DFT results

| compound | space group | theory | volume, as a learned potential alone relaxes it [Å³ per atom] | formation energy, as a learned potential alone relaxes it [eV per atom] | energy above rivals, as a learned potential alone relaxes it [meV per atom] |
|---|---|---|---|---|---|
| KPt2B2C | I4/mmm | a learned potential, which relaxed it where DFT didn't | 13.14 | -0.009 | 237 |